Within r2SCAN, the 119Sn Mössbauer parameters of IrAu₂Sn₄ intermetallic [C2/m, monoclinic] is found to have a mean isomer shift δ with respect to CaSnO₃ or SnO₂ of 2.11 mm/s.

The 119Sn Mössbauer spectrum of Y3NiSn3 [C2/m] was studied in r2SCAN, where its mean isomer shift δ with respect to CaSnO₃ or SnO₂ equals 1.81 mm/s.

The 119Sn Mössbauer spectrum of Pt3Sn2 [Cmcm] was studied in r2SCAN, where its mean isomer shift δ with respect to CaSnO₃ or SnO₂ equals 1.58 mm/s.

The 119Sn Mössbauer parameters of Y₂PtSn₂ intermetallic [C2/m, monoclinic] was studied in r2SCAN, where its mean isomer shift δ with respect to CaSnO₃ or SnO₂ equals 1.74 mm/s.

Within r2SCAN, the 119Sn Mössbauer parameters of Ba₂Ir₃ZnSn₄ intermetallic [P-4m2, tetragonal] is found to have a mean isomer shift δ with respect to CaSnO₃ or SnO₂ of 1.76 mm/s.

Within r2SCAN, the 119Sn Mössbauer parameters of InGa₅Sn₄ intermetallic [P4/mmm, tetragonal] is found to have a mean isomer shift δ with respect to CaSnO₃ or SnO₂ of 2.74 mm/s.

The 119Sn Mössbauer parameters of YAu₂Sn₂ intermetallic [P2₁/m, monoclinic] was studied in r2SCAN, where its mean isomer shift δ with respect to CaSnO₃ or SnO₂ equals 2.15 mm/s.

Within r2SCAN, the 119Sn Mössbauer parameters of V₁₂ZnSn₃ intermetallic [Pmmm, orthorhombic] is found to have a mean isomer shift δ with respect to CaSnO₃ or SnO₂ of 1.46 mm/s.

Within r2SCAN+rVV10, the 119Sn Mössbauer parameters of lithium tin chloride LiSn₃Cl₇ [C222₁, orthorhombic] is found to have a mean isomer shift δ with respect to CaSnO₃ or SnO₂ of 4.09 mm/s.

The 119Sn Mössbauer parameters of SrPdSn₄ intermetallic [Cmcm, orthorhombic] was studied in r2SCAN, where its mean isomer shift δ with respect to CaSnO₃ or SnO₂ equals 2.42 mm/s.

Within r2SCAN, the 119Sn Mössbauer parameters of Sr₂Au₄GaSn₃ intermetallic [P-4m2, tetragonal] is found to have a mean isomer shift δ with respect to CaSnO₃ or SnO₂ of 1.90 mm/s.

The 119Sn Mössbauer parameters of MgNi₁₅Sn₄ intermetallic [P4/mmm, tetragonal] was studied in r2SCAN, where its mean isomer shift δ with respect to CaSnO₃ or SnO₂ equals 1.41 mm/s.

Within r2SCAN, the 119Sn Mössbauer parameters of Ni₃InSn₅ intermetallic [P6/mmm, hexagonal] is found to have a mean isomer shift δ with respect to CaSnO₃ or SnO₂ of 2.20 mm/s.

The 119Sn Mössbauer spectrum of NaSn2 [C2/m] was studied in r2SCAN, where its mean isomer shift δ with respect to CaSnO₃ or SnO₂ equals 2.22 mm/s.

The 119Sn Mössbauer parameters of tin fluoride Sn₃F₈ [P2₁/c, monoclinic] was studied in r2SCAN+rVV10, where its mean isomer shift δ with respect to CaSnO₃ or SnO₂ equals 2.47 mm/s.

The 119Sn Mössbauer parameters of Ba₂Sn₇ intermetallic [R-3m, rhombohedral] was studied in r2SCAN, where its mean isomer shift δ with respect to CaSnO₃ or SnO₂ equals 2.66 mm/s.

Within r2SCAN, the 119Sn Mössbauer spectrum of Ba2PtAg3Sn4 [P-4m2] is found to have a mean isomer shift δ with respect to CaSnO₃ or SnO₂ of 2.06 mm/s.

The 119Sn Mössbauer spectrum of BaAg2Sn2 [P4/nmm] was studied in r2SCAN, where its mean isomer shift δ with respect to CaSnO₃ or SnO₂ equals 2.13 mm/s.

Within r2SCAN, the 119Sn Mössbauer spectrum of SrSn8 [I4/mmm] is found to have a mean isomer shift δ with respect to CaSnO₃ or SnO₂ of 2.78 mm/s.

The 119Sn Mössbauer parameters of Y₅Sc₅Sn₆ intermetallic [Amm2, orthorhombic] was studied in r2SCAN, where its mean isomer shift δ with respect to CaSnO₃ or SnO₂ equals 1.78 mm/s.

The 119Sn Mössbauer parameters of La₂Pd₃PtSn₄ intermetallic [P-4m2, tetragonal] was studied in r2SCAN, where its mean isomer shift δ with respect to CaSnO₃ or SnO₂ equals 1.72 mm/s.

The 119Sn Mössbauer parameters of HfTi₆Sn₆ intermetallic [P6/mmm, hexagonal] was studied in r2SCAN, where its mean isomer shift δ with respect to CaSnO₃ or SnO₂ equals 1.86 mm/s.

Within r2SCAN, the 119Sn Mössbauer parameters of CaAgSn intermetallic [Imm2, orthorhombic] is found to have a mean isomer shift δ with respect to CaSnO₃ or SnO₂ of 1.87 mm/s.

Within r2SCAN, the 119Sn Mössbauer parameters of Y₃NiSn₅ intermetallic [P-62m, hexagonal] is found to have a mean isomer shift δ with respect to CaSnO₃ or SnO₂ of 2.09 mm/s.

The 119Sn Mössbauer parameters of tin selenide Sn₅Se₆ [C2/m, monoclinic] was studied in r2SCAN+rVV10, where its mean isomer shift δ with respect to CaSnO₃ or SnO₂ equals 3.23 mm/s.

Within r2SCAN, the 119Sn Mössbauer spectrum of LaPdAgSn2 [P4/nmm] is found to have a mean isomer shift δ with respect to CaSnO₃ or SnO₂ of 1.79 mm/s.

Within r2SCAN+rVV10, the 119Sn Mössbauer parameters of tin arsenide Sn₃As [Pmm2, orthorhombic] is found to have a mean isomer shift δ with respect to CaSnO₃ or SnO₂ of 2.42 mm/s.

Within r2SCAN, the 119Sn Mössbauer parameters of Ba₂Pd₃Sn₅ intermetallic [Ibam, orthorhombic] is found to have a mean isomer shift δ with respect to CaSnO₃ or SnO₂ of 2.07 mm/s.

The 119Sn Mössbauer parameters of CaRhPdSn₂ intermetallic [P4/nmm, tetragonal] was studied in r2SCAN, where its mean isomer shift δ with respect to CaSnO₃ or SnO₂ equals 1.75 mm/s.

Within r2SCAN+rVV10, the 119Sn Mössbauer spectrum of K2Sn5Cl12 [C2/m] is found to have a mean isomer shift δ with respect to CaSnO₃ or SnO₂ of 3.86 mm/s.

Within r2SCAN, the 119Sn Mössbauer spectrum of Ca2Ag3ZnSn4 [P-4m2] is found to have a mean isomer shift δ with respect to CaSnO₃ or SnO₂ of 1.99 mm/s.

Within r2SCAN+rVV10, the 119Sn Mössbauer parameters of gold tin phosphide AuSn₃P [P2₁/m, monoclinic] is found to have a mean isomer shift δ with respect to CaSnO₃ or SnO₂ of 2.53 mm/s.